Simulation summary

oxygen vacancy near the interface between nitrided SiO2 and the polar faces of 4H-SiC, 0.4 Å into the amorphous SiO2 from interface 1, the Si face, (0001), of 4H-SiC against nitrided SiO2, total charge 0, reaction: Si-Si + H2O → Si-OH + H-Si by r²SCAN+rVV10 (remark: one path at one site in one model; may include a change elsewhere in the stack; an end point may not be fully relaxed; not checked against measurements) => forward barrier height 0.95 eV, Ea,rev 1.91 eV, EFS − EIS -0.96 eV
beta-Si3N4, substitutional platinum on the silicon site, charge -3, spin 1/2, about C1 symmetry, nucleus: N with 2 Si at 1.66 to 1.67 Å and 1 Pt at 2.16 Å, 2.16 Å from the atom with the most spin by PBEsol on HSE06 geometries => ¹⁴N isotropic hyperfine coupling constant 58.6 MHz, dipolar hyperfine coupling T of ¹⁴N (A∥ = A_iso + 2T) 9.02 MHz, ¹⁴N NQCC -2.47 MHz, spin density integrated over the atom's Voronoi cell 0.195 electrons
low quartz (SiO2), copper at an interstitial site complexed with substitutional sulfur on the oxygen site, charge +1, atom: Si with 3 O at 1.59 to 1.64 Å and 1 S at 2.13 Å, 2.1 Å from the defect by HSE06 ΔSCF on r²SCAN geometries (remark: such values missed their lab check; the frozen core may make Si's shifts 10 to 20% too large) => Si 2p core-level shift relative to the perfect crystal 0.90 eV
an O vacancy in a stack of amorphous Ta2O5 between TiN(001) electrodes, 9.0 Å from the electrode's outer plane at interface 1, in the amorphous Ta2O5, at a site bonded to 3 Ta, 8.6×10¹³ per cm² by r2SCAN meta-GGA (remark: one site in one model; only metastable here) => defect-to-electrode electron transfer (Bader charge analysis) -0.04, nearest Ta-Ta distance spanning the vacancy 3.53 Å
bare Mo(110), reaction MoCl5 → MoCl4* + Cl* at a full inhibitor layer of methanethiol (bound by MeSH → CH3S* + ½ H2; 7.8 per nm²), 1.54 nm² cell, gas at 10 Pa by transition-state theory on r²SCAN+rVV10 (remark: not checked against measurements; an unconfirmed saddle; each molecule is taken to wait as the bound ion; the adsorbed precursor is ionized, so this holds only at about one per cell; with estimated vibrations) => lg(A/s⁻¹) for the forward reaction of the adsorbed reactant, T = 400 °C 12.0, log10 of the rate constant from the adsorbed state in s⁻¹ at 400 °C 1.9
cleavage of the SbFCl–F bond in gas-phase SbF2Cl by CCSD(T)//ωB97X-D3(BJ) (remark: not checked against measurements) => BDE at 0 K 4.87 eV
gas-phase dissociation Htriaz → (CH3)2CHNNNH + iPr, parent molecule: 1,3-diisopropyltriazene by PBE0-D3(BJ)//ωB97X-D3(BJ) (remark: not checked against measurements) => BDE at 0 K 3.04 eV
CaNi2Si (P6_3/mmc) by RPBE + Boltzmann transport (remark: the same calculation in r2SCAN missed its lab check) => phonon-limited electrical resistivity along a at 673 K 21.3 μΩ cm, phonon-limited electrical resistivity along c at 673 K 122 μΩ cm, ρph,avg at 673 K (average over directions) 29.3 μΩ cm
diffusion of the Ni vacancy along the (111) twin boundary in MnP-type NiSi by DFT (PBEsol) (remark: not checked against measurements) => diffusion barrier along [1-10] 1.81 eV, activation energy for in-plane migration normal to [1-10] 1.81 eV, lowest-direction migration energy relative to bulk -0.21 eV, migration barrier in the easiest direction minus the bulk's, plus the segregation energy -0.57 eV
amorphous WO3, OH coverage 4.1 nm⁻² (native WOx model), reaction MoO2Br2 → MoO2Br* + Br*, 1.46 nm² cell by optB88-vdW//r²SCAN+rVV10 (remark: not checked against measurements; a structure isn't fully relaxed; one patch of a glass that a learned potential made) => reaction energy with the products still adsorbed, referenced to the separated reactants -0.61 eV
free-standing (010) slab of polar orthorhombic (Pca21) Hf0.5Zr0.5O2 with 2 cation layers, polar axis c, Hf and Zr in alternate planes, with 2 × (O replaced by 2 F) on each face per 27 Å² cell by r²SCAN on r²SCAN+rVV10 geometries (remark: not checked against measurements; it may have no barrier to the lower form; only metastable) => surface energy per unit area (mean of both faces, relative to the crystal and free HF and H2O at 0 K) -1.02 J/m2, ΔE vs. bulk m-phase (P21/c) and free HF and H2O at 0 K -792.9 meV per cation, magnitude of the vacuum potential step across the slab 0.00 eV
hydroxyl-covered monoclinic ZrO2(-111) with a bridging OH density of 4.5 × 10¹⁴ cm⁻², C atom (in C4H10O3P; bonded to 2 H and 2 C; one of 2 alike) of reacted BuPO3H2 (split into C4H10O3P (on Zr) and H (on O)), coverage 0.75 per nm² by PBEsol ΔSCF on r²SCAN+rVV10 geometries (remark: not checked against measurements; other products may be lower) => core-level C 1s binding-energy shift (relative to C bonded to 2 H and 2 C in gaseous BuPO3H2, 1.52 and 1.52 Å from its heavy neighbours) -0.82 eV